Computed values

At the ωB97X-D3(BJ) level, an intermediate species in the vapor-phase ligand exchange of W(CH₃)₆ with Zn(C₂H₅)₂ producing W(C₂H₅)(CH₃)₅ and Zn(C₂H₅)(CH₃) (on the singlet surface, new bonds made with the old ones still present) shows a Zn-C distance (bond that the reaction forms) of 2.17 Å and a Zn-C Mayer bond order (bond that the reaction forms) of 0.38.